formula & space group & case & theory & result \\
\hline
Fe3Pt4Ni5 & Pmmm & +1.2% uniaxial strain along [001] & LDA & DOS near EF (about ±0.4 eV) 1.001 states/eV per atom; DOS spin polarization near EF -47.78 %; maximum spin magnetic moment on a single atom 2.935 μ_B \\
ordered Cd0.75Zn0.25O & P-43m, no. 215 & - & PBE+D3(BJ) & volume 15.2 Å3/atom \\